{"compound": "Ge", "space_group": "P6₃/mmc", "system": "substitutional sulfur atom occupying the germanium site at the (0001) stacking fault of type I3 (T2), q = 0, with respect to the same defect in the bulk", "method": "PBEsol on rescaled r2SCAN geometries (VASP)", "remark": "not checked against measurements; a lower structure may be missing", "site energy ΔE in a hexagonal (ABA) stacking environment, 1.2 Å from the central plane of the planar defect [eV]": 0.103, "E_site at d = 2.1 Å from the fault center (cubic layer) [eV]": 0.047}